Simulation summary

When Ca substituting for Ga adjacent to B substituting for Ga in alpha-GaN (charge 0, Cs symmetry, local vibrational mode: the 3rd highest of 9, mostly of atoms other than the defect's B) is calculated with r²SCAN, the share of the mode's kinetic energy (on an N 1.54 Å from the defect's B, the higher in share of 2 such) is 0.34, the share of the mode's kinetic energy (on an N 1.54 Å from the defect's B, the lower in share of 2 such) is 0.33, the share of the mode's kinetic energy (on an N 1.44 Å from the defect's B) is 0.21 and the share of the mode's kinetic energy (on the defect's B) is 0.07.

We ran RPBE ΔSCF on r2SCAN+rVV10 geometries on a surface Mo atom (bonded to 10 Mo, and to N of the adsorbate; 0.2 Å above the adsorbate-free surface's top heavy atom) beside intact adsorbed Mo(NMe2)4 on adsorbate-free Mo(110) (adsorbate coverage of 0.89 per nm²) (remark: its lab check passed, but had no case like this; partly dissociated, with a bond stretched by over 18%) and found that its core-level Mo 3d5/2 binding energy (from the Fermi level, calibrated to one measured line) is 227.91 eV and its core-level Mo 3d5/2 binding-energy shift (relative to the substrate's own line) is 0.02 eV.